DFT results

Task: estimate the r²SCAN result for an O atom (bonded to 3 In; 3.31 Å from the defect) at an O vacancy holding two H (charge +2; as one H on metal and a hydroxyl; the missing O was bonded to 3 In; nearest metals In at 1.8 Å, In at 2.3 Å, In at 2.3 Å, In at 3.2 Å and In at 3.6 Å) in amorphous phase of In-Ga-Zn-O with 10:1:1 cation stoichiometry (remark: such values missed their lab check; a learned potential made the glass).
Answer: ¹⁷O NMR quadrupolar coupling parameter C_Q 4.64 MHz and η_Q 0.22

Q: What does r²SCAN give for an O atom (bonded to 4 Zn; 3.33 Å from the defect) at an O vacancy holding one H (charge -1; as H on metal; the missing O was bonded to 4 Zn; nearest metals Zn at 1.6 Å, Zn at 1.8 Å, Zn at 1.9 Å, Zn at 2.1 Å and Zn at 2.9 Å) in amorphous GaZnO_x (Ga/Zn = 1/2) (remark: such values missed their lab check; a learned potential made the glass; it may ionize in a larger cell; metals trap two of the electrons, and in HSE06 such forms are almost never as stable as charge +1)?
A: The ¹⁷O NMR quadrupolar coupling parameter C_Q is 1.79 MHz and the η_Q is 0.20.

Task: estimate the HSE06 on r2SCAN geometries result for an O atom (bonded to 2 In and 1 Ga; 3.93 Å from the defect) at an O vacancy (charge 0; the missing O was bonded to 1 In, 1 Ga and 1 Zn; nearest metals Ga at 1.4 Å, In at 1.8 Å, Zn at 2.4 Å, Zn at 3.2 Å and Zn at 3.3 Å) in amorphous phase of In-Ga-Zn-O with 1:1:2 cation stoichiometry (remark: such values missed their lab check; a learned potential made the glass).
Answer: ¹⁷O NMR quadrupolar coupling parameter C_Q 5.81 MHz

Q: What does HSE06 on r2SCAN geometries give for an O atom (bonded to 3 In; to 4 In without the defect; 3.60 Å from the defect) at an O vacancy holding one H (charge -1; as H on metal; the missing O was bonded to 2 In and 1 Zn; nearest metals In at 1.6 Å, In at 1.8 Å, Zn at 2.2 Å, Zn at 2.6 Å and In at 3.4 Å) in amorphous InGaZnO4 with a low mass density of 5.24 g cm⁻³ (remark: such values missed their lab check; a learned potential made the glass; metals trap two of the electrons, and in HSE06 such forms are almost never as stable as charge +1)?
A: The ¹⁷O NMR quadrupolar coupling parameter C_Q is 5.11 MHz.